Crystal & Space group & Functional & Result \\
\hline
W2Fe3Co & P63/mmc & r²SCAN & plasma frequency ω_p 2.50 eV; rms electron group velocity at E_F 2.07 ×10⁵ m/s; figure of merit ρ_0λ 17.9 ×10⁻¹⁶ Ω m²; lowest plasma frequency ω_p 2.36 eV; ħω_p (max) 2.77 eV; resistivity scaling figure of merit ρλ for the best axis 15.2 ×10⁻¹⁶ Ω m² \\
monoclinic SrPd7Bi2P2 & C2/m & r²SCAN & plasma frequency ω_p 3.70 eV; rms electron group velocity at E_F 5.08 ×10⁵ m/s; figure of merit ρ_0λ 19.5 ×10⁻¹⁶ Ω m²; lowest plasma frequency ω_p 2.78 eV; ħω_p (max) 4.31 eV; resistivity scaling figure of merit ρλ for the best axis 14.6 ×10⁻¹⁶ Ω m² \\
Cu8ZnIn2 & Immm & r²SCAN & plasma frequency ω_p 7.40 eV; rms electron group velocity at E_F 10.1 ×10⁵ m/s; figure of merit ρ_0λ 9.40 ×10⁻¹⁶ Ω m²; lowest plasma frequency ω_p 6.58 eV; ħω_p (max) 7.87 eV; resistivity scaling figure of merit ρλ for the best axis 8.73 ×10⁻¹⁶ Ω m² \\
inverse perovskite Ti3InC & - & r²SCAN & plasma frequency ω_p 2.87 eV; rms electron group velocity at E_F 2.77 ×10⁵ m/s; figure of merit ρ_0λ 16.6 ×10⁻¹⁶ Ω m² \\
tetragonal SrPdPtIn2 & P4/nmm & r²SCAN & plasma frequency ω_p 4.76 eV; rms electron group velocity at E_F 6.56 ×10⁵ m/s; figure of merit ρ_0λ 14.9 ×10⁻¹⁶ Ω m²; lowest plasma frequency ω_p 3.55 eV; ħω_p (max) 5.26 eV; resistivity scaling figure of merit ρλ for the best axis 11.9 ×10⁻¹⁶ Ω m² \\
AuSbAs & P213 & r²SCAN & plasma frequency ω_p 4.58 eV; rms electron group velocity at E_F 6.45 ×10⁵ m/s; figure of merit ρ_0λ 16.5 ×10⁻¹⁶ Ω m² \\
monoclinic NbV2Pt8 & C2/m & r²SCAN & plasma frequency ω_p 1.95 eV; rms electron group velocity at E_F 1.65 ×10⁵ m/s; figure of merit ρ_0λ 23.7 ×10⁻¹⁶ Ω m²; lowest plasma frequency ω_p 1.65 eV; ħω_p (max) 2.42 eV; resistivity scaling figure of merit ρλ for the best axis 15.8 ×10⁻¹⁶ Ω m² \\
Ca3Pt6SiB2 & R-3m & r²SCAN & plasma frequency ω_p 4.22 eV; rms electron group velocity at E_F 5.96 ×10⁵ m/s; figure of merit ρ_0λ 17.2 ×10⁻¹⁶ Ω m²; lowest plasma frequency ω_p 3.73 eV; ħω_p (max) 5.06 eV; resistivity scaling figure of merit ρλ for the best axis 11.8 ×10⁻¹⁶ Ω m² \\
monoclinic NiRhBi6 & C2/m & r2SCAN+rVV10 & plasma frequency ω_p 2.59 eV; rms electron group velocity at E_F 4.27 ×10⁵ m/s; figure of merit ρ_0λ 33.0 ×10⁻¹⁶ Ω m²; lowest plasma frequency ω_p 2.42 eV; ħω_p (max) 2.68 eV; resistivity scaling figure of merit ρλ for the best axis 30.8 ×10⁻¹⁶ Ω m² \\
trigonal strontium digermanide (SrGe2) & P-3m1 & r²SCAN & plasma frequency ω_p 1.61 eV; rms electron group velocity at E_F 5.20 ×10⁵ m/s; figure of merit ρ_0λ 109 ×10⁻¹⁶ Ω m²; lowest plasma frequency ω_p 1.06 eV; ħω_p (max) 1.83 eV; resistivity scaling figure of merit ρλ for the best axis 85.5 ×10⁻¹⁶ Ω m² \\
triclinic RbNaInI6 & P1 & r2SCAN+rVV10 & plasma frequency ω_p 2.41 eV; rms electron group velocity at E_F 12.6 ×10⁵ m/s; figure of merit ρ_0λ 106 ×10⁻¹⁶ Ω m²; lowest plasma frequency ω_p 0.01 eV; ħω_p (max) 4.18 eV; resistivity scaling figure of merit ρλ for the best axis 35.2 ×10⁻¹⁶ Ω m² \\
cubic SrAmHfTiO6 & F-43m & r2SCAN+U & plasma frequency ω_p 0.43 eV; rms electron group velocity at E_F 1.36 ×10⁵ m/s; figure of merit ρ_0λ 428 ×10⁻¹⁶ Ω m²; current spin polarisation P 100 % \\